DFT results

At the r²SCAN+rVV10 level, a neutral Al-site vacancy (V_Al) in BaInAlTe4 in No. 125 (aluminum chemical potential at its upper limit) shows a formation energy of 3.64 eV.